HSE06 on r2SCAN geometries gives an O atom (bonded to 1 In, 1 Ga and 2 Zn; 2.70 Å from the defect) at an O vacancy holding one H (charge -1; as H on metal; the missing O was bonded to 2 In, 1 Ga and 1 Zn; nearest metals Zn at 1.6 Å, In at 2.0 Å, In at 2.7 Å, Ga at 3.3 Å and Zn at 3.4 Å) in amorphous InGaZnO₄ with a low mass density of 5.53 g cm⁻³ (remark: such values missed their lab check; a learned potential made the glass; metals trap two of the electrons, and in HSE06 such forms are almost never as stable as charge +1; includes a lasting rearrangement of the glass) a ¹⁷O quadrupolar coupling constant C_Q of -3.93 MHz.